Calculated properties

HISS run on N replacing O near the interface of an amorphous SiO₂ layer on amorphous InGaZnO₄, a-SiO₂ side, 5.5 Å from interface 1, site with 2 Si nearest neighbors (remark: one site in one model; a metastable level in HSE06; the same calculation in HSE06 missed its lab check) finished: defect level (+1/0) above E_V of a-InGaZnO₄ = 1.29 eV
HSE06 run on a Ga vacancy with added 3 H near the interface of amorphous Al2O3 on amorphous InGaZnO4, 2.2 Å into the amorphous InGaZnO4 from interface 1 (remark: one site in one model; a metastable level; the glass itself may hold the carrier; the passivant doesn't stay bonded at the defect; the defect moves or rebonds away from this site; includes a wider rearrangement of the stack; its depth differs with its charge; this method missed its lab check) finished: defect level (+1/0) above E_V of a-InGaZnO₄ = 0.77 eV